DFT results

| crystal | space group | system | method | remark | result |
|---|---|---|---|---|---|
| Y4ScSiTe5 | C2/m | - | r²SCAN+SOC | doubtful: it includes the strain energy of another functional's geometry | energy of mixing from Sc5SiTe5 and Y5SiTe5 in the C2/m structure 22.42 meV/atom |
| La2Sc2In2O | I4/mmm | neutral In vacancy, 35-atom cell, from the pure elements | DFT (PBEsol) | - | formation energy 2.64 eV |